Simulation summary

At the DFT (PBEsol) level, monoclinic Mg2CdHgZnSe5 in Cm shows a CBM effective mass of 0.10 m0.
At the DFT-LDA level, Be2AgGaSe4 in I-42m shows a CBM effective mass of 0.15 m0.
At the r2SCAN meta-GGA level, Na2ScAsS4 in P2/m shows a CBM effective mass of 0.31 m0.
At the DFT (PBEsol) level, orthorhombic sodium silver titanium selenide Na2Ag2TiSe4 in C222 shows a CBM effective mass of 0.49 m0.
At the HLE17 level, orthorhombic Hg4Br3Cl3I2 in Fmm2 shows a CBM effective mass of 0.36 m0.
According to HSE06 hybrid DFT, orthorhombic AlGaPSb in Pmc21 has a CBM effective mass of 0.19 m0.
At the DFT (PBEsol) level, monoclinic Sr5Te2S2Se in C2/m (remark: doubtful) shows a CBM effective mass of 0.38 m0.
At the r2SCAN meta-GGA level, trigonal lithium lanthanum silver phosphide LiLaAg2P2 in P-3m1 shows a CBM effective mass of 0.23 m0.
At the HSE06 hybrid DFT level, rhombohedral InGa5B2N8 in R3m shows a CBM effective mass of 0.33 m0.
At the optB86b-vdW level, monoclinic Bi3SbSe4Te2 in Cm shows a CBM effective mass of 0.18 m0.
According to HISS, GaAlAsSb in P3m1 has a CBM effective mass of 0.12 m0.
According to HSE12, Al3NPAs in P3m1 has a CBM effective mass of 0.19 m0.
At the rVV10 level, monoclinic Hf2ZrSSe5 in Cm (remark: doubtful) shows a CBM effective mass of 0.51 m0.
At the DFT (PBEsol) level, monoclinic InGa3P2Sb2 in C2 shows a CBM effective mass of 0.04 m0.
At the DFT-LDA level, GeSnS2Se2 in Cm (remark: doubtful) shows a CBM effective mass of 0.39 m0.
According to LDA+SOC, tetragonal cesium sodium magnesium phosphide CsNaMg2P2 in P4mm has a CBM effective mass of 0.19 m0.
At the r2SCAN meta-GGA level, trigonal TiSiC2 in P3m1 (remark: doubtful) shows a CBM effective mass of 0.30 m0.
At the DFT (PBEsol) level, cubic calcium zirconium sulfide Ca6ZrS8 in Fm-3m shows a CBM effective mass of 0.58 m0.
According to HLE17, orthorhombic scandium gallium aluminum nitride ScGaAl2N4 in Cmmm has a CBM effective mass of 0.66 m0.
At the rVV10 level, Y2AlInI8 in P-1 (remark: doubtful) shows a CBM effective mass of 0.84 m0.
According to r2SCAN meta-GGA, monoclinic MgCu2GeTe3Se in Cm (remark: doubtful) has a CBM effective mass of 0.30 m0.
According to r2SCAN+D3(BJ)-ATM, BaSr3SSe3 in Pmmm (remark: doubtful) has a CBM effective mass of 0.40 m0.
According to r2SCAN meta-GGA, tetragonal PbSi4C5 in I-4m2 has a CBM effective mass of 0.32 m0.
At the r2SCAN meta-GGA level, cubic lithium titanium ruthenium antimonide LiTiRuSb in F-43m shows a CBM effective mass of 0.85 m0.